Simulation summary

Task: estimate the DFT-HSE06 result for the (110) surface of Ni₃Sn₂Sb in #63 (5.9 Å thick film).
Answer: mean density of states in a window of roughly ±0.2 eV centred on E_F 0.392 states/eV per atom

Q: What does DFT-HSE06 give for the (100) surface of CuBiS₂ in #43 (3.8 Å thick film)?
A: The CBM depth below vacuum is 2.73 eV.

Q: What does DFT-HSE06 give for the (010) surface of LaCrOSe₂ in #12 (3.9 Å thick film) (remark: doubtful)?
A: The theoretical band-gap energy is 0.63 eV.

Task: estimate the HSE06+D3(BJ) result for a sheet of Hf2ZrSnS8 in C2/m (2 layers).
Answer: theoretical band-gap energy 1.79 eV

Q: What does DFT-PBEsol give for a (101̄0) surface slab of LaRhGa (ca. 12 Å thick, in the ordered crystal's own setting)?
A: The unit-cell edge length a is 4.165 angstrom, the lattice parameter b is 7.073 angstrom, the average nearest-neighbor distance is 2.710 angstrom and the thickness d from the bottommost to the topmost atom is 10.97 angstrom.

Q: What does DFT-HSE06 give for the (010) surface of MgCd₂Zn₂S₅ in #8 (3.9 Å thick film)?
A: The theoretical smallest valence-to-conduction band gap at the same k-point is 3.667 eV.

Q: What does r2SCAN+SOC give for the (100) surface of Ti₂Pt₂In in #127 (3.7 Å thick film)?
A: The theoretical band-gap energy is 0.00 eV.

Q: What does DFT-r2SCAN give for Sb(Te) (next to 3 Pb and 3 Sn) in MgPb₃Sn₂Te₆ in #2 (1/18 substitution)?
A: The substitution energy E_sub is 1.07 eV.

Task: estimate the MS-PBEl result for Va(Se) (q = 0) (next to 2 Mo and 1 V) in a sheet of PtVMoSe₆ (27-atom supercell, referenced to the pure elements) (remark: doubtful: it includes the strain energy of another functional's geometry).
Answer: E_form 2.34 eV

Task: estimate the DFT-PBEsol result for the (001) surface of Sr5Se4Te in I4/m (6.3 Å film).
Answer: CBM depth below vacuum 2.37 eV

Task: estimate the SevenNet-0 (machine-learned potential) result for the (100) surface of CdHg₂ZnS₄ in #121 (11.5 Å thick film).
Answer: E_surf 0.57 J m⁻²

Q: What does DFT-PBEsol give for Zr₆IrSb₂ in #189?
A: The mean density of states in a window of roughly ±0.4 eV centred on E_F is 0.803 states/eV per atom.